First-principles data

1. Ti3CN2 (No. 12): PBEsol smallest first-neighbour distance of carbon 2.101 Å, distance from carbon to the furthest atom in its first coordination sphere 2.128 Å
2. ordered Sn0.2Si0.8C (No. 8): PBEsol smallest first-neighbour distance of carbon 1.856 Å, distance from carbon to the furthest atom in its first coordination sphere 2.153 Å
3. TiTa2NbC4 (No. 12): r2SCAN smallest first-neighbour distance of carbon 2.192 Å, distance from carbon to the furthest atom in its first coordination sphere 2.249 Å
4. GeC3Si6 (No. 8): PBEsol smallest first-neighbour distance of carbon 1.577 Å, distance from carbon to the furthest atom in its first coordination sphere 2.027 Å
5. Si6C5Ge (No. 8): PBEsol smallest first-neighbour distance of carbon 1.879 Å, distance from carbon to the furthest atom in its first coordination sphere 2.003 Å
6. Ge6SiC5 (Cm): r2SCAN smallest first-neighbour distance of carbon 1.484 Å, distance from carbon to the furthest atom in its first coordination sphere 2.176 Å
7. Pu2C3-type La2C3, under uniaxial strain of -1.5% in the [111] direction: PBE smallest first-neighbour distance of carbon 1.331 Å, distance from carbon to the furthest atom in its first coordination sphere 1.331 Å
8. Hf2CN (C2/m): PBEsol smallest first-neighbour distance of carbon 2.221 Å, distance from carbon to the furthest atom in its first coordination sphere 2.298 Å